Computed values

With r2SCAN molecular dynamics, we obtain for the recoil ejection of O from the surface of α-quartz SiO2(0001) with 9.7 geminal silanols per nm² (single recoil event of 12.93 eV, O knocked outward at 0° to the surface normal, starting 1.51 Å below the highest atom, 2 O-Si bonds to the substrate, 1.44 nm² supercell at 0 K) a magnetic moment within the O's atomic spheres (at 4.45 fs) of 0.00 μB, a magnetic moment within the O's atomic spheres (at 9.51 fs) of 0.00 μB, a magnetic moment within the O's atomic spheres (at 15.72 fs) of 0.50 μB, a magnetic moment within the O's atomic spheres (at 22.21 fs) of 1.04 μB, a magnetic moment within the O's atomic spheres (at 31.15 fs) of 1.15 μB and a magnetic moment within the O's atomic spheres (at 43.15 fs) of 1.27 μB.